Zn3Al2Se6 in R3 was studied in r2SCAN+rVV10, with faces that a learned potential relaxed and DFT didn't, where its 5 nm particle formation energy from slabs optimized with a machine learning potential rather than DFT equals -0.773 eV atom⁻¹. SrAs2O4 in C2/m was studied in r2SCAN+rVV10, where its ΔHf equals -1.95 eV atom⁻¹. YScO2(O2) in Cm was studied in r²SCAN, where its depth of the in-gap state of the self-trapped hole equals 1.85 eV and its self-trapping energy EST of a hole equals 0.685 eV. Within rev-vdW-DF2, rhombohedral BiAlO3 in R3c is found to have a volume per atom of 11.2 Å³ per atom. Within r²SCAN, the (103) facet of TbNi2GeP in I4mm (slab: large) is found to have a meta-GGA (r2SCAN) adsorption energy for *H of -0.04 eV, a r2SCAN Ead(CH3) of 0.66 eV and a ΔE(H*) − ΔE(CH3*) computed with r2SCAN of -0.70 eV. Within HSE, BaZnOTe in P63mc is found to have a theoretical bandgap of 3.05 eV. TaNb4B6 in Amm2 was studied in r²SCAN, where its theoretical bandgap equals 0.00 eV. PbMoO2 in C2/m was studied in r²SCAN, where its K0 equals 108 GPa.